| formula | symmetry | functional | mean Sn–neighbor distance (11 nearest neighbors) [Å] |
|---|---|---|---|
| Sn3GaCa4Ba4 | #1 | DFT-r2SCAN | 3.499 |